Simulation summary

Compound, Symmetry, Method, Result
manganese cobalt germanide Mn2CoGe, "F-43m, No. 216", MS-PBEl, average volume per atom 13 Å³/atom
magnesium mercury zinc selenide MgHgZn3Se5, "R3m, No. 160", TASK, calculated VBM–CBM gap 1.5 eV
AgLi2PSe2S2, "Fmm2, No. 42", PBEsol, bulk modulus B 39 GPa
Ni2CuIn intermetallic, "Fm-3m, No. 225", HSE06, calculated VBM–CBM gap 0.0 eV